Calculated properties

vapor-phase oxidative addition (OA) step Ni(CO)3 + HI → NiHI(CO)3; ωB97X-D3(BJ) (remark: the path may end in a higher isomer of the product); Hirshfeld charge at the Ni center of the product: -0.03 e